Calculations on W2MoSi (P42/mmc, No. 131) with DFT (r2SCAN) yield a density of 13.84 g/cm³, a mean distance to the nearest neighbour of 2.521 Å, a lattice constant a of 4.926 Å, a lattice constant c of 4.863 Å and a mean distance from the W site to its 14 nearest neighbours of 2.849 Å.
With DFT (r2SCAN), we obtain for NbRuNiCu (Pmmm, No. 47) (remark: doubtful: the average over energy may be far from the value at the Fermi level itself, and can even change the other way) a density of states within about 0.2 eV of the Fermi level of 0.254 states/eV per atom.
With hybrid DFT (HSE06), we obtain for perovskite SrFeO3 a volume of 11.3 Å³/atom.
With DFT (PBEsol), we obtain for MnPtO4 (I41md, No. 109) a net magnetic moment of 0.00 μB/atom.